| crystal | space group | method | remark | mixing energy relative to NbGaF₆ and VGaF₆ in the R3̄ structure [meV per atom] |
|---|---|---|---|---|
| NbV2Ga3F18 | P-1 | r²SCAN | doubtful: it includes the strain energy of another functional's geometry | 295.7 |